amorphous-phase TiO2, reaction Ti-O + H2S → Ti-SH + H-O of one molecule with one Ti-O bond, for one representative 2.17 Å Ti–O bond, attacked Ti coordinated by 6 O, leaving O by 3 Ti, at 102° and 112° to the breaking bond / r²SCAN on r²SCAN+rVV10 geometries (remark: barely checked against measurements; a learned potential made the glass; other bonds change too; probably about 0.2 eV too low, to judge by coupled cluster on molecules; the search is unsure in glasses with a metal; the attacked bond doesn't fully break; includes a lasting rearrangement of the glass) / TS energy (relative to the isolated molecule and bare glass): 4.14 eV
TiN(111) terminated by a full monolayer of NH on the next-layer N sites, band of the N-H stretch of weakly hydrogen-bonded NH bonded to three Ti (4 modes per cell) at the reacting site after the step N-H* + MoO2Cl2 → N-MoO2Cl* + HCl, 0.9 nm² surface cell / r²SCAN+rVV10 (remark: such values missed their lab check in r2SCAN+rVV10; an idealized termination; the product may have lower forms; rough for a hydrogen-bonded group) / anharmonic wavenumber ν̃_anh (Morse approximation): 3300 cm^-1
a-In-Zn-O (cation ratio In:Zn = 1:3), Zn atom (neighbours O at 2.01, 2.06, 2.10 and 2.25 Å; H at 1.63 Å; nearest metal Zn at 3.14 Å; 1.63 Å from the defect) at an O vacancy with one H 2.1 Å away (charge -1; as H on metal; the missing O was bonded to 2 In and 2 Zn; the metals nearest to the vacant site are Zn at 1.7 Å, In at 2.0 Å, Zn at 2.3 Å, In at 2.6 Å and Zn at 2.6 Å) / r²SCAN ΔSCF (remark: not checked against measurements; a learned potential made the glass; it may ionize in a larger cell; metals trap two of the electrons, and in HSE06 such forms are almost never as stable as charge +1; without the cell's charged background, about 0.2 eV higher per unit of positive charge) / Zn 2p core-level binding energy shift relative to the Zn average in the defect-free film: -0.20 eV
Rh(CO)2 adsorbed on Al/Rh-terminated RhAl(110) precovered with 11.9 Al per nm², 1.01 nm² cell / rev-vdW-DF2 (remark: this method missed its lab check on clean surfaces) / formation energy ΔE_f with respect to solid rhodium and gaseous CH4, H2O and H2: 2.02 eV / ΔΔE_ads vs. clean surface (positive = weaker binding): -0.21 eV
bare NiAl(110) surface, Cl atom (bonded to Nb, and to Al of the surface; one of 4 alike) of intact adsorbed NbCl5, adsorption density 1.08 nm⁻² / RPBE ΔSCF on r²SCAN+rVV10 geometries (remark: not checked against measurements) / ΔE_B(Cl 2p3/2) + Φ(adsorbate-free surface), relative to the average over 5 Cl bonded to Nb in gaseous NbCl5: -2.57 eV
C on Si's site with added F near the interface of SiO2 on the polar faces of 4H-SiC, 5.8 Å into the 4H-SiC from interface 1, the Si face, (0001), of 4H-SiC against SiO2 / hybrid DFT (HSE06) (remark: one site in one model; this method missed its lab check) / C-13 A_iso for the atom with the most unpaired spin in the +2 charge state: 159.8 MHz
rutile TiO2 with 1 Ti replaced by Bi and 1 by Ta in a supercell of 16 formula units, energetically most favorable arrangement found, no external stress, P1 space group, axes of the rutile parent cell with a ≤ b, single-domain fixed-cell response at 0 K / r²SCAN+rVV10 with PBEsol's Born charges and ε∞ (remark: this method missed its lab check; the rutile cell can't hold a distortion that may lower it; a very soft mode makes the permittivity uncertain along one axis; functionals disagree on how polar it is; the cell is polar, so this may be a frozen ferroelectric's response; undoped rutile TiO2 comes out much too soft) / orientationally averaged static dielectric constant: 302 / ε_a(0): 195 / static dielectric constant along b: 204 / static permittivity ε_c: 510
Ga2O3 with an amorphous structure, O atom (bonded to 3 Ga; to 4 Ga without the defect; 2.88 Å from the defect) at interstitial H (charge -1; as H on metal; nearest metals Ga at 1.5 Å, Ga at 2.5 Å, Ga at 2.8 Å, Ga at 3.2 Å and Ga at 3.4 Å) / HSE06 on r²SCAN geometries (remark: such values missed their lab check; a learned potential made the glass; usually not the lowest form at this charge) / ¹⁷O C_Q: 5.11 MHz
alpha-Al2O3 (R-3c), Hf_Al-Ga_Al associate, charge 0, spin 1/2, about C3 symmetry, nucleus: Al with 6 O at 1.80 to 2.00 Å, 3.79 Å from the atom with the most spin, mean of 3 alike / hybrid DFT (HSE06) (remark: this charge is never the stable one) / ²⁷Al quadrupolar coupling constant: -5.01 MHz / nuclear quadrupole coupling asymmetry η: 0.84 / N↑ − N↓ in the atom's Voronoi cell: 0.003 electrons / PAW-sphere s spin population of the atom: 0.001 electrons / atomic p spin population ρ_p (PAW sphere): 0.001 electrons / d-orbital spin population in the atom's PAW sphere: 0.001 electrons
gas-phase oxidative addition of GeH4 to Rh(CH2CHCH2)(CO) to form RhH(CH2CHCH2)(GeH3)(CO) / PBE0-D3(BJ)//ωB97X-D3(BJ) (remark: the same calculation in ωB97M-V missed its lab check on transition metals' reaction enthalpies; the bond is only partly broken in the product) / enthalpy of reaction at 298 K: -127.8 kJ mol⁻¹
gas-phase dissociation SbCl2(OtBu)⁻ → SbCl2 + OtBu⁻ / ωB97M-V//ωB97X-D3(BJ) (remark: not checked against measurements) / 0 K dissociation energy: 2.88 eV
Re (P63/mmc), isolated 0.45 nm thick (0001) slab, at 300 K, for charge transport in the [1-100] direction in a slab of 2 atomic planes / PBEsol on rescaled r²SCAN geometries (remark: not checked against measurements) / G_ball/W (ΔE_F = -0.2 eV): 7.48 G₀/nm / G_ball/W (ΔE_F = -0.1 eV): 7.71 G₀/nm / G_ball/W (ΔE_F = +0.1 eV): 9.16 G₀/nm / G_ball/W (ΔE_F = +0.2 eV): 8.49 G₀/nm
hydroxylated (-111) face of monoclinic-phase HfO2 bearing 2.3 terminal and 2.3 bridging OH groups per square nanometer, F atom (bonded to C, and to Hf of the surface) of intact adsorbed CH2F2, adsorption density 0.76 nm⁻² / PBEsol ΔSCF on r²SCAN+rVV10 geometries (remark: its lab check passed, but had no case like this) / F 1s binding energy (referenced to the vacuum level of the adsorbate-free surface, calibrated to one measured line): 692.94 eV
amorphous In-Ga oxide (In:Ga = 1:5), O atom (bonded to 3 Ga; 2.43 Å from the defect) at an O vacancy holding one H (charge -1; as H on metal; the missing O was bonded to 1 In and 2 Ga; nearest metals Ga at 1.7 Å, In at 1.8 Å, Ga at 2.2 Å, Ga at 3.2 Å and Ga at 3.3 Å) / HSE06 on r²SCAN geometries (remark: such values missed their lab check; a learned potential made the glass; metals trap two of the electrons, and in HSE06 such forms are almost never as stable as charge +1) / ¹⁷O C_Q: 4.35 MHz
complex of one oxygen vacancy and 2 hydrogen atoms near the interface of orthorhombic-phase HfO2(100) on amorphous SiO2, at a depth of 0.3 Å in orthorhombic HfO2, measured from interface 1 / DFT (r2SCAN) (remark: one site in one model; a metastable level in HSE06; the passivant doesn't stay bonded at the defect; includes a wider rearrangement of the stack; its depth differs with its charge; the same calculation in HSE06 missed its lab check) / defect charge transition energy (+4/+3) above the valence band edge of orthorhombic HfO2: 4.34 eV
Ge(100)-2×1 with each dimer capped by one OH and one H and all OH aligned along one side of the row, etch step (*Ge)2(*GeH)Ge(OH) + HBr(g) → (*Ge)2(*GeH)GeBr + H2O(g) (HBr replacing OH), at the Ge initially bonded to O at 1.80 Å and to Ge at 2.44, 2.45 and 2.52 Å, breaking its 1.80 Å bond, 1.28 nm² cell / r²SCAN+rVV10 (remark: the saddle covers only a later part of the step) / change in outward dipole moment per cell from the initial surface to the transition state: -0.04 e Å / partial atomic charge (Hirshfeld) of the reacting Ge in the transition structure: 0.16 e / partial atomic charge (Hirshfeld) of the reacting O in the transition structure: -0.22 e / partial atomic charge (Hirshfeld) of the reacting Br in the transition structure: -0.18 e / partial atomic charge (Hirshfeld) of the reacting H in the transition structure: 0.14 e